## As1 B1 (space group F$\bar{4}$3m, cubic), C_As substitutional defect at a 30° Shockley partial with B core, Burgers vector 1/6⟨112⟩, line along ⟨110⟩, glide plane (111), core structure: glide set, with its core atoms paired along the line, one defect per 13.5 Å of line
r2SCAN meta-GGA results
distance between C and its closest neighboring atom at the core, charge -1: 1.67 Å
Löwdin charge on C at the dislocation core in charge state -1: -0.32 e
distance from the dislocation core center to the most stable site, q = -1: 5.3 Å
excess Voronoi cell volume in the defect-free core at its preferred segregation site (charge state -1): -3.6 %

## elementary step AlCl3* → AlCl2* + Cl* on the Al/Sc-terminated Al3Sc(111) surface precovered by 2.5 Me-amd nm⁻², 2.03 nm² cell, Me-amd: N,N'-dimethylacetamidinate
r2SCAN+rVV10//rev-vdW-DF2 results
remark: the same calculation in rev-vdW-DF2 missed its lab check on clean surfaces' barriers; the saddle has no imaginary mode on a rigid slab; the layer rearranges into a higher form than its reference, and a lower one may exist; the clean surface's cell may differ in width
difference in gas-referenced transition-state energy between the covered and clean surfaces (covered − clean): 0.35 eV

## V_O defect in amorphous In-Ga-Zn oxide, In/Ga/Zn = 3/2/1, mean over 3 sites with 1 In + 2 Ga + 1 Zn around the O site, Fermi level at the conduction band minimum, against ½O2
HSE06 hybrid DFT results
remark: a learned potential made the glass; not checked against measurements
formation energy of the defect in the +2 charge state: 3.04 eV

## short-circuited TiN(111)/Hf$_{0.5}$Zr$_{0.5}$O$_2$(001)/TiN(111) capacitor with a polar Pca2_1 film and Ti-terminated electrodes, 8 cation planes thick, ordered alloy, rock-salt TiN strained to fit the film, abrupt single-domain model, polarization counted from cubic fluorite, with Mo in place of the metal of the electrode's first plane at its top interface, polarized away from the top interface, planes counted from the interface that the polarization points away from
r2SCAN+rVV10 results
remark: not checked against measurements; the film became distorted at an interface
DOS at the Fermi level in cation layer 1: 0.11 per eV per cation
DOS at the Fermi level in cation layer 2: 0.0086 per eV per cation
DOS at the Fermi level in cation layer 3: 0.00049 per eV per cation
DOS at the Fermi level in cation layer 4: 0.00011 per eV per cation
DOS at the Fermi level in cation layer 5: 0.00062 per eV per cation
DOS at the Fermi level in cation layer 6: 0.0095 per eV per cation

## amorphous In-Zn mixed oxide with a molar In-to-Zn ratio of 2:1, metal with a share of the trapped electrons at interstitial H (charge -1; with two electrons trapped on metals)
r2SCAN ΔSCF results
remark: not checked against measurements; a learned potential made the glass; most sites may ionize in a larger cell; some sites aren't minima in HSE06; some sites include a lasting rearrangement of the glass; most sites are probably less stable than at charge +1
1σ spread of the Zn 2p core-level binding-energy shift over 6 sites where that atom is Zn: 0.24 eV

## interstitial H near the interface of HfO2 on In-terminated InAs(001), 1.3 Å into the InAs from interface 1, the upper cation-terminated (001) face of InAs against HfO2, bonded to 1 O at charge +1, bonded to 1 O at charge -1, Fermi level at the VBM of InAs, against H2 molecules
HSE06 hybrid DFT results
remark: one site in one model; the H stays a proton, with its electrons on the stack's own atoms; its depth differs with its charge; not checked against measurements
formation energy, charge state -1: 0.67 eV

## hydrogen-occupied oxygen vacancy (one H) in a-In-Hf-Zn-O, metal atomic ratio In:Hf:Zn = 3:1:2, site average
HSE06 hybrid DFT results
remark: a learned potential made the glass; not checked against measurements; leaves out levels buried in the valence band, so may be too shallow; some of its traps are shallow in r2SCAN, and may ionise in a larger cell
filled Kohn-Sham defect level relative to the conduction band minimum, charge -1: -1.22 eV

## zincblende BN, point defect Mn$_{i}$, using elemental reference phases for the atomic chemical potentials
r2SCAN with HSE06 band edges results
remark: a lower state may be missing; not checked against measurements
formation energy with the Fermi level at midgap: 11.92 eV
equilibrium charge state for a mid-gap Fermi level: 1 e

## clean C54 TiSi$_2$(001) surface, surface Ti atom (bonded to 7 Si, and to O and C of the adsorbate; level with the adsorbate-free surface's top heavy atom) beside intact adsorbed COS, θ = 0.64 nm⁻²
r2SCAN on r2SCAN+rVV10 geometries results
remark: the thin slab distorts; the surface is metastable, as it has a lower form; partly dissociated, with a bond stretched by over 18%
net Bader charge of the titanium atom in the ground state: 1.42 e
net Bader charge of the core-ionized titanium atom, core-hole charge included: 1.02 e

## amorphous In-Ga-Zn oxide (In:Ga:Zn = 1:4:1), O atom (bonded to 2 Ga and 1 Zn; 3.98 Å from the defect) at an O vacancy holding two H (charge 0; as two H on metals; the missing O was bonded to 1 In, 1 Ga and 1 Zn; nearest metals Ga at 1.7 Å, Zn at 2.1 Å, In at 2.3 Å, Ga at 3.3 Å and Ga at 3.7 Å)
r2SCAN meta-GGA results
remark: such values missed their lab check; a learned potential made the glass; the sign means little, as η is near 1
C_Q(¹⁷O): 5.31 MHz
η$_Q$: 0.95

## RhF2 adsorbed on Al/Rh-terminated RhAl(110) precovered with 3.0 Cl per nm², 1.01 nm² cell
optB88-vdW//rev-vdW-DF2 results
remark: the same calculation in rev-vdW-DF2 missed its lab check on clean surfaces
formation energy relative to Rh(s), HF(g) and H$_2$(g): -0.61 eV
change in E$_{ads}$ with respect to the pristine surface (positive = less strongly bound): -0.05 eV

## ordered Hf$_{0.5}$Zr$_{0.5}$O$_2$ (space group Pc, monoclinic), point defect Y$_{Zr}$, polar orthorhombic phase, Hf and Zr in alternate (001) planes, charge +1, spin 1, about C1 symmetry, nucleus: O with 2 Hf at 2.11 to 2.15 Å, 1 O at 2.34 Å and 1 Y at 2.39 Å, 2.95 Å from the atom with the most spin
HSE06 hybrid DFT results
remark: a lower, rearranged state exists
p-orbital spin population in the atom's PAW sphere: 0.517 electrons

## CH$_2$CHC adsorbate on Al/Cu-terminated θ-phase CuAl$_2$(101)
rev-vdW-DF2 results
remark: this method missed its lab check
E$_{form}$ using CH$_4$ gas and H$_2$ gas as references: 3.72 eV

## interstitial oxygen near the interface between amorphous Al$_2$O$_3$ and the underlying amorphous InGa$_3$Zn$_2$O$_8$, 1.9 Å into the amorphous InGa3Zn2O8 from interface 1, bonded to 2 Ga + 1 Zn at charge +1, bonded to 1 Ga + 1 In + 1 Zn at charge -2
HISS results
remark: one site in one model; the defect moves or rebonds away from this site; its depth differs with its charge; the same calculation in HSE06 missed its lab check
Hubbard U of the defect level, U_eff, with q = 0 as the middle charge state: 1.00 eV

## Ru (space group P6$_3$/mmc, hexagonal), ordered alloy with Zn substituting for 1 of 16 Ru atoms, charge-neutral Ru$_{15}$Zn cell with P$\bar{6}$m2 symmetry, under [0001] uniaxial tensile stress, remaining stresses zero
RPBE results
true tensile stress at 15% strain: 28.0 GPa
true tensile stress at 17.5% strain: 26.9 GPa

## a shorted capacitor of polar (Pca21) Hf0.5Zr0.5O2 (001) on Ti-ended TiN(111) and under Ir(111), 8 cation planes thick, ordered alloy, rock-salt TiN and fcc Ir strained to fit the film, abrupt single-domain model, polarization counted from cubic fluorite
PBEsol on r2SCAN+rVV10 geometries results
remark: not checked against measurements; the top electrode is strained by up to 6.9%; such voltages were far off in lab checks, mostly with the wrong sign
built-in potential V$_{bi}$ (n-type Schottky barrier at the top electrode minus that at the bottom, at D = 0): 1.49 V

## β-Si$_3$N$_4$(10$\bar{1}$0) surface with 4.5 NH$_2$ and 4.5 NH groups per nm², etch step (*N)2SiF2 + HF(g) + NH3(g) → (*N)SiF3 + *NH + NH3(g) (HF breaking the Si-N back bond, with NH3 as the proton's relay; once the site has reacted with 1 HF), 1.32 nm² surface cell
ωB97M-V//r2SCAN+rVV10 results
remark: not checked against measurements; a proton is already shared or passed in the adsorbed state
co-adsorption energy of both molecules before reaction (negative if bound): -1.40 eV

## amorphous In-Zn mixed oxide with a molar In-to-Zn ratio of 1:1, In atom (bonded to 6 O at 2.14 to 2.29 Å), pristine, quenched model 6
HSE06 on r2SCAN geometries results
remark: such values missed their lab check, which had only other elements; a learned potential made the glass
quadrupole coupling constant C_Q of ¹¹⁵In: -82 MHz

## periclase (MgO), (F$_{O}$–Li$_{Mg}$) defect complex, charge 0, atom: Li with 5 O at 2.00 to 2.16 Å and 1 F at 2.34 Å, part of the defect
r2SCAN meta-GGA results
net Bader charge on Li in the ground state: 0.86 e

## silicon (100) surface in the 2×1 reconstruction with one fluorine atom bonded to each dimer atom, C atom (bonded to 3 H and N; C-N 1.47 Å; one of 2 alike) of intact adsorbed Sn(NMe2)4, θ = 0.85 nm⁻²
r2SCAN on r2SCAN+rVV10 geometries results
remark: at best metastable, as a reacted form is lower
net Bader charge of the carbon atom in the ground state: 0.32 e
net Bader charge of the core-ionized carbon atom, core-hole charge included: -0.81 e
Bader electron gain ΔN of the adsorbate in response to core ionization (overestimates the transferred charge): 0.16
spread of the C 1s initial-state shifts across like atoms (highest minus lowest): 0.14 eV

## first intermediate in the aqueous cleavage of the Sn-O bond of SnF3-OSi(OH)3 (a cluster model of a silicate of Sn) by HF, 3 further explicit waters, etchant at 1 mol/L, a path on which the metal first binds the new group; at this point: with the bond whole and a new group other than water on the metal
ωB97M-V/SMD//B3LYP-D4 results
Wiberg bond order between the central Sn and the leaving O: 0.54
IAO atomic charge at the Sn centre: 2.12 e
IAO charge q(O) of the leaving atom: -1.05 e

## Hf1 O2, O primary knock-on atom (PKA), monoclinic baddeleyite, a < b < c, β = 99°, PKA site CN = 3 (Hf), N = 192 atoms, T = 0 K, recoil angle ≈ 3° to [100] and 34° to a bonded neighbor's direction, O atom 2.8 Å ahead at impact parameter 1.1 Å, E$_{PKA}$ = 27.1 eV, one MD run
r2SCAN molecular dynamics results
number of hafnium vacancies remaining: 0.00
number of oxygen vacancies remaining: 1
number of displaced atoms remaining (interstitial, off-site or antisite): 2
number of atoms that replaced another atom of the same element: 1
final distance of the primary recoil atom from its original lattice site: 4.6 Å

## amorphous In-Ga oxide (In:Ga = 1:5), In atom (bonded to 5 O; to 6 O without the defect; 3.06 Å from the defect) at an O vacancy with two H 3.9 and 4.1 Å away (charge 0; as two H on metals; the missing O was bonded to 3 Ga; the metals nearest to the vacant site are Ga at 2.1 Å, Ga at 2.1 Å, Ga at 2.8 Å, Ga at 2.9 Å and Ga at 2.9 Å)
HSE06 on r2SCAN geometries results
remark: such values missed their lab check, which had only other elements; a learned potential made the glass; includes a lasting rearrangement of the glass; the sign means little, as η is near 1
quadrupole coupling constant C_Q of ¹¹⁵In: -182 MHz

## water-induced Si-O bond cleavage of the Si(CH$_2$CH$_2$CF$_3$)(OH)$_2$-OSiH$_3$ cluster (low-k film or silane monolayer model) in aqueous solution, associative reaction in pure water with 3 more waters included explicitly
ωB97M-V/C-PCM//B3LYP-D4 results
remark: this method missed its lab check
Δ‡G at 25 °C (greatest increase from the reactants or any preceding local minimum): 109.3 kJ/mol
log10 of the Eyring rate constant per bond (s⁻¹) in pure water at 25 °C: -6.3

## stibnite (Sb$_2$S$_3$), point defect O$_{S}$, at the 4c position, 3 × Sb at ⟨d⟩ = 2.63 Å, Δμ = 0 for every species exchanged, relative to its elemental phase
r2SCAN+rVV10 with HSE06 band edges results
remark: a lower state may be missing; not checked against measurements
formation energy with the Fermi level at midgap: -1.22 eV
equilibrium charge state for a mid-gap Fermi level: 0.00 e

## hydrogen-terminated Ge(001)-2×1 surface, reaction CH3(g) + H* → CH4(g) (abstraction by a radical) at a surface Sn atom next to Ge, 2.56 nm² surface cell
HSE06-D3(BJ)//r2SCAN+rVV10 with a CCSD(T) cluster correction results
remark: not checked against measurements
net reaction energy including product desorption, from separated reactants to separated products: -1.88 eV
reaction energy ΔE, separated reactants → adsorbed products (before desorption): -2.04 eV
energy of desorption of the gaseous product: 0.16 eV

## WF$_6$ on the Si-terminated tetragonal WSi$_2$(112) surface at an initial W coverage of 18.5 atoms/nm², surface cell area 1.24 nm²
RPBE//rev-vdW-DF2 results
remark: the same calculation in rev-vdW-DF2 missed its lab check on clean surfaces; an adsorbed state may be short-lived; it may split as it lands; the layer is metastable; it binds differently on the clean surface
change in E$_{ads}$ with respect to the pristine surface (positive = less strongly bound): -2.85 eV

## protolytic ligand exchange Al(CH$_3$CH(CH$_3$)O)(CH$_3$)$_2$ + HBr → Al(CH$_3$CH(CH$_3$)O)(CH$_3$)Br + CH$_4$ in the gas phase
PBE0-D3(BJ)//ωB97X-D3(BJ) results
remark: the same calculation in ωB97M-V missed its lab check on activation energies
singlet TS enthalpy relative to isolated reactants (T = 298 K): -7.8 kJ/mol

## α-quartz SiO$_2$, (As$_{Si}$–Hf$_{Si}$) defect complex, charge 0, spin 1/2, about C1 symmetry, nucleus: Hf with 5 O at 1.91 to 2.84 Å, part of the defect, 3.24 Å from the atom with the most spin
HSE06 hybrid DFT results
remark: this charge is never the stable one
site spin magnetisation (Voronoi-cell integration): 0.000 electrons

## short-circuited metal-insulator-metal stack (metal: W(110), insulator: wurtzite Ga$_{0.67}$Sc$_{0.33}$N(0001)), 8 ML (cation planes), zigzag-chain ordering of the minority cation, bcc W coherently strained to the film, one domain
PBEsol on r2SCAN+rVV10 geometries results
remark: not checked against measurements; an interface reacted
out-of-plane electric field E$_z$ inside the film (negative if antiparallel to P): 3.4 MV/cm

## OsSi (space group Pm-3m), free-standing 0.87 nm diameter [111] nanowire, 24 atoms per repeat, as Os12Si12
RPBE on rescaled r2SCAN geometries results
DOS at E$_F$: 0.940 states/(eV atom)

## a Si vacancy with added 3 H near the interface of pseudomorphic Si0.5Ge0.5 on Si(001), 3.4 Å into the Si from interface 1
TASK results
remark: one site in one model; one charge is only metastable; the same calculation in HSE06 missed its lab check
E(+1/0) − E$_V$, with E$_V$ of Si$_{0.5}$Ge$_{0.5}$: -0.42 eV